DFT results

## PdNiSi2 (P21/m), In substituting for Pd, 1 in 8
PET-OMAD-S (machine-learned potential) results
ΔE_sub: 3.0 eV